DFT results

r²SCAN predicts that In3BP2As2 [Amm2] has a ρ of 5.074 g/cm^3, an average nearest-neighbor distance ⟨d<sub>NN</sub>⟩ of 2.322 Å, a cell parameter a of 3.996 Å, a unit cell dimension b of 8.071 Å, a lattice constant c of 11.51 Å and an average B-site bond length (4 nearest neighbors) of 2.224 Å.

r²SCAN gives ZrNbP [I4/mmm] a ρ of 6.883 g/cm^3, an average nearest-neighbor distance ⟨d<sub>NN</sub>⟩ of 2.701 Å, a cell parameter a of 3.818 Å, a lattice constant c of 14.24 Å and an average P-site bond length (9 nearest neighbors) of 2.731 Å.

r2SCAN+D3(BJ) gives WTa<sub>2</sub>S<sub>2</sub>Se<sub>4</sub> [Cm] a ρ of 8.262 g/cm^3, an average nearest-neighbor distance ⟨d<sub>NN</sub>⟩ of 2.499 Å, a cell parameter a of 16.08 Å, a unit cell dimension b of 3.357 Å, a lattice constant c of 7.418 Å and a β (conventional cell) of 111.7 deg.

r²SCAN predicts that Ag<sub>5</sub>Pd [P-62m] has a ρ of 10.60 g/cm^3, an average nearest-neighbor distance ⟨d<sub>NN</sub>⟩ of 2.852 Å, a cell parameter a of 4.973 Å, a lattice constant c of 4.721 Å and an average Pd-site bond length (12 nearest neighbors) of 2.872 Å.

r²SCAN gives ZrTiSi2O8 [Immm] a ρ of 4.612 g/cm^3, an average nearest-neighbor distance ⟨d<sub>NN</sub>⟩ of 1.835 Å, a cell parameter a of 5.755 Å, a unit cell dimension b of 6.274 Å, a lattice constant c of 6.447 Å and an average Si-site bond length (6 nearest neighbors) of 1.823 Å.

r²SCAN gives KAl2NbO6 [R3] a ρ of 4.443 g/cm^3, an average nearest-neighbor distance ⟨d<sub>NN</sub>⟩ of 1.956 Å, a cell parameter a of 5.166 Å, a lattice constant c of 13.68 Å and an average Al-site bond length (6 nearest neighbors) of 1.955 Å.

PBEsol predicts that Pb<sub>2</sub>SiGe<sub>2</sub> [Cm] has a ρ of 6.857 g/cm^3, an average nearest-neighbor distance ⟨d<sub>NN</sub>⟩ of 2.534 Å, a cell parameter a of 22.58 Å, a unit cell dimension b of 4.217 Å, a lattice constant c of 6.200 Å and a β (conventional cell) of 105.4 deg.

r²SCAN predicts that IrNiSi2 [Pmn21] has a ρ of 9.627 g/cm^3, an average nearest-neighbor distance ⟨d<sub>NN</sub>⟩ of 2.349 Å, a cell parameter a of 3.447 Å, a unit cell dimension b of 5.226 Å, a lattice constant c of 5.881 Å and an average Ni-site bond length (10 nearest neighbors) of 2.563 Å.

r²SCAN gives MgGa<sub>2</sub>Se<sub>4</sub> [P-42m] a ρ of 4.488 g/cm^3, an average nearest-neighbor distance ⟨d<sub>NN</sub>⟩ of 2.451 Å, a cell parameter a of 5.485 Å, a lattice constant c of 5.900 Å and an average Ga-site bond length (4 nearest neighbors) of 2.432 Å.

r²SCAN predicts that Ba2ScAuO6 [Fm-3m] has a ρ of 7.411 g/cm^3, an average nearest-neighbor distance ⟨d<sub>NN</sub>⟩ of 2.192 Å, a cell parameter a of 8.188 Å and an average Sc-site bond length (6 nearest neighbors) of 2.089 Å.

HSE06 predicts that Sr<sub>2</sub>CaMoO<sub>6</sub> [C2/m] has a ρ of 4.915 g/cm^3, an average nearest-neighbor distance ⟨d<sub>NN</sub>⟩ of 2.062 Å, a cell parameter a of 9.932 Å, a unit cell dimension b of 5.776 Å, a lattice constant c of 5.832 Å and a β (conventional cell) of 124.7 deg.

r²SCAN gives LaAl [I4/mmm] a ρ of 5.077 g/cm^3, an average nearest-neighbor distance ⟨d<sub>NN</sub>⟩ of 2.994 Å, a cell parameter a of 7.125 Å, a lattice constant c of 8.552 Å and an average distance from the La site to the atoms in its nearest-neighbour shell of 3.442 Å. As measured, LaAl (Cmcm) has a density of 5.145 g/cm³ (X-ray density).

r²SCAN predicts that HfTaPd<sub>10</sub> [C2/m] has a ρ of 12.83 g/cm^3, an average nearest-neighbor distance ⟨d<sub>NN</sub>⟩ of 2.732 Å, a cell parameter a of 7.959 Å, a unit cell dimension b of 7.959 Å, a lattice constant c of 6.148 Å and a β (conventional cell) of 108.9 deg.

r²SCAN predicts that GeInF<sub>5</sub> [C2/c] has a ρ of 4.296 g/cm^3, an average nearest-neighbor distance ⟨d<sub>NN</sub>⟩ of 1.991 Å, a cell parameter a of 8.023 Å, a unit cell dimension b of 7.247 Å, a lattice constant c of 7.837 Å and a β (conventional cell) of 106.6 deg.

r²SCAN predicts that TiMo2AlN4 [P3m1] has a ρ of 5.770 g/cm^3, an average nearest-neighbor distance ⟨d<sub>NN</sub>⟩ of 1.905 Å, a cell parameter a of 3.103 Å, a lattice constant c of 11.14 Å and an average Ti-site bond length (4 nearest neighbors) of 1.916 Å.

HSE06 predicts that CaGeTe2 [P4/mmm] has a ρ of 5.142 g/cm^3, an average nearest-neighbor distance ⟨d<sub>NN</sub>⟩ of 3.094 Å, a cell parameter a of 4.375 Å, a lattice constant c of 6.207 Å and an average Ge-site bond length (6 nearest neighbors) of 3.097 Å.

HSE06 predicts that Hg<sub>2</sub>Mg<sub>4</sub>S<sub>3</sub>Se<sub>3</sub> [P3m1] has a ρ of 4.505 g/cm^3, an average nearest-neighbor distance ⟨d<sub>NN</sub>⟩ of 2.506 Å, a cell parameter a of 4.180 Å, a lattice constant c of 20.26 Å and an average Mg-site bond length (4 nearest neighbors) of 2.532 Å.

r²SCAN predicts that Ti<sub>2</sub>Zn [P-62m] has a ρ of 5.538 g/cm^3, an average nearest-neighbor distance ⟨d<sub>NN</sub>⟩ of 2.733 Å, a cell parameter a of 4.909 Å, a lattice constant c of 4.629 Å and an average Zn-site bond length (12 nearest neighbors) of 2.807 Å.

r²SCAN predicts that CsGaTe2 [C2] has a ρ of 3.953 g/cm^3, an average nearest-neighbor distance ⟨d<sub>NN</sub>⟩ of 2.930 Å, a cell parameter a of 14.00 Å, a unit cell dimension b of 8.050 Å, a lattice constant c of 6.885 Å and a β (conventional cell) of 97.56 deg.

r²SCAN gives K<sub>2</sub>Mg<sub>3</sub>GeP<sub>4</sub> [C222] a ρ of 2.346 g/cm^3, an average nearest-neighbor distance ⟨d<sub>NN</sub>⟩ of 2.665 Å, a cell parameter a of 5.935 Å, a unit cell dimension b of 13.94 Å, a lattice constant c of 5.949 Å and an average Ge-site bond length (4 nearest neighbors) of 2.401 Å.

r²SCAN predicts that ScZrTi2P2 [I4mm] has a ρ of 4.924 g/cm^3, an average nearest-neighbor distance ⟨d<sub>NN</sub>⟩ of 2.656 Å, a cell parameter a of 3.707 Å, a lattice constant c of 14.42 Å and an average P-site bond length (9 nearest neighbors) of 2.683 Å.

r²SCAN gives Pd<sub>5</sub>Cd [Cmmm] a ρ of 11.49 g/cm^3, an average nearest-neighbor distance ⟨d<sub>NN</sub>⟩ of 2.769 Å, a cell parameter a of 3.895 Å, a unit cell dimension b of 11.98 Å, a lattice constant c of 3.992 Å and an average Cd-site bond length (12 nearest neighbors) of 2.810 Å.

r²SCAN predicts that Al2STe2 [Imm2] has a ρ of 3.821 g/cm^3, an average nearest-neighbor distance ⟨d<sub>NN</sub>⟩ of 2.379 Å, a cell parameter a of 4.148 Å, a unit cell dimension b of 12.06 Å, a lattice constant c of 5.925 Å and an average distance from the Al site to the atoms in its nearest-neighbour shell of 2.199 Å.

r²SCAN predicts that Ru<sub>3</sub>Co<sub>2</sub>Al<sub>5</sub> [P2/m] has a ρ of 7.357 g/cm^3, an average nearest-neighbor distance ⟨d<sub>NN</sub>⟩ of 2.505 Å, a cell parameter a of 6.534 Å, a unit cell dimension b of 2.937 Å, a lattice constant c of 6.539 Å and a β (conventional cell) of 90.02 deg.